Computed values

Within PBEsol, CaMgAl$_{2}$O$_{5}$ (space group Cm) is found to have an electron effective mass of 0.39 m_e.

Within r2SCAN, Nb$_{9}$AsO$_{25}$ (space group P4/n) (+1.5% uniaxial strain along [110]) is found to have an electron effective mass of 1.09 m_e.

Within PBEsol, ordered Hg$_{0.4}$Cd$_{0.6}$S$_{0.8}$Se$_{0.2}$ (space group I$\bar{4}$m2) (remark: doubtful: the gap is so narrow that the bands may be inverted) is found to have an electron effective mass of 0.03 m_e.

Within r2SCAN, 21H-silicon carbide (+2% biaxial strain in the (0001) plane) is found to have an electron effective mass of 0.45 m_e. In the lab, unstrained SiC (α, wurtzite, P63mc) shows an electron mass of 0.6 m_e.